Calculated properties

arsenic pentasulfide (I4̄3m) (non-spin-polarized) was studied in r²SCAN+rVV10, where its ΔH_f equals 0.17 eV per atom. Experiment gives As2S5 (phase not stated) a formation enthalpy of -146 kJ/mol, or -0.216 eV/atom (298 K).

Within DFT-r2SCAN, ThCoGe₃ (I4mm) is found to have an electron-phonon resistivity at 300 K of 23.6 micro-ohm cm.

Within r²SCAN, for one domain at 0 K, LiDyTi₂O₆ (Pmn2₁) is found to have an unsigned longitudinal piezoelectric modulus d in the c direction of 4.6 pC/N.

Within r²SCAN, for the best-conducting or the mean polarisation, dinickel phosphide (Fm3̄m) (remark: above a zero of ε1 at 2.13 eV that is too damped to count) is found to have a lowest plasmon excitation energy (polarization-averaged or polarized along the best-conducting direction) of 21.64 eV.

Within DFT-PBE, BaHgGe₂Se₆ (C2) is found to have a net spin moment of 0.00 μB/atom.

K2SnAs2O6 (R-3m) was studied in DFT-HSE06, where its ΔH_f equals -1.57 eV per atom.

Within DFT-PBE, SrNi₂Be₃Al₆ (P6/mmm) is found to have a cell volume per atom of 15.4 Å3/atom.

Sb2O3 (C2/m) was studied in DFT-HSE06, where its theoretical E_gap equals 3.78 eV. Measurements on Sb2O3 (phase not stated) find a band gap of 4.2 eV.